First-principles data

a 5-layer stack of MoS2 in AbA CaC AbA CaC AcA stacking, sites lettered from the bottom, anions in capitals; optB86b-vdW (remark: not checked against measurements); change in average atomic-site electrostatic potential from layer 1 to layer 2 (numbered from the bottom up): 65.6 mV; change in average atomic-site electrostatic potential from layer 2 to layer 3 (numbered from the bottom up): -56.7 mV; change in average atomic-site electrostatic potential from layer 3 to layer 4 (numbered from the bottom up): 56.3 mV; change in average atomic-site electrostatic potential from layer 4 to layer 5 (numbered from the bottom up): -7.9 mV
a 4-layer stack of WSe2 in AbA CaC AcA CbC stacking, sites lettered from the bottom, anions in capitals; rev-vdW-DF2 with spin-orbit coupling (remark: not checked against measurements); change in average atomic-site electrostatic potential from layer 1 to layer 2 (numbered from the bottom up): 60.2 mV; change in average atomic-site electrostatic potential from layer 2 to layer 3 (numbered from the bottom up): 0.0 mV; change in average atomic-site electrostatic potential from layer 3 to layer 4 (numbered from the bottom up): -60.2 mV
a 4-layer stack of WS2 in AbA BcB CaC AbA stacking, sites lettered from the bottom, anions in capitals; optB86b-vdW (remark: not checked against measurements); change in average atomic-site electrostatic potential from layer 1 to layer 2 (numbered from the bottom up): -49.6 mV; change in average atomic-site electrostatic potential from layer 2 to layer 3 (numbered from the bottom up): -57.9 mV; change in average atomic-site electrostatic potential from layer 3 to layer 4 (numbered from the bottom up): -64.4 mV
5-layer stack of BN in Ab Bc Ca Bc Ab stacking, stacking sequence read from the bottom up, capital letters denote anions; rev-vdW-DF2 with spin-orbit coupling (remark: not checked against measurements); change in average atomic-site electrostatic potential from layer 1 to layer 2 (numbered from the bottom up): 163.0 mV; change in average atomic-site electrostatic potential from layer 2 to layer 3 (numbered from the bottom up): 137.1 mV; change in average atomic-site electrostatic potential from layer 3 to layer 4 (numbered from the bottom up): -137.1 mV; change in average atomic-site electrostatic potential from layer 4 to layer 5 (numbered from the bottom up): -163.0 mV
a 4-layer stack of H-MoTe2 in AbA CaC AbA BaB stacking, sites lettered from the bottom, anions in capitals; rev-vdW-DF2 with spin-orbit coupling (remark: not checked against measurements); change in average atomic-site electrostatic potential from layer 1 to layer 2 (numbered from the bottom up): 62.1 mV; change in average atomic-site electrostatic potential from layer 2 to layer 3 (numbered from the bottom up): -53.7 mV; change in average atomic-site electrostatic potential from layer 3 to layer 4 (numbered from the bottom up): -10.2 mV